First-principles data

tetragonal MgTiNi2 (space group P4/mmm) by r2SCAN -> volume 14 Å³ per atom
Cs2NbSeS2 (space group C2/m) by r2SCAN+rVV10 -> volume 36 Å³ per atom
orthorhombic Sr2ErCu2GaO7 (space group Ima2) by r2SCAN+U -> volume 13 Å³ per atom
La3Rh7P2 (space group Cmmm) by r2SCAN -> volume 18 Å³ per atom
tetragonal Ca2Cu4SnGe3 (space group P-4m2) by r2SCAN -> volume 18 Å³ per atom
monoclinic TlBiBr4 (space group C2/c) by r2SCAN+rVV10 -> volume 37 Å³ per atom
Na3MoF7 (space group Cm) by r2SCAN+U -> volume 13 Å³ per atom
tetragonal Y5Al2Ge (space group I4/mcm) by r2SCAN -> volume 26 Å³ per atom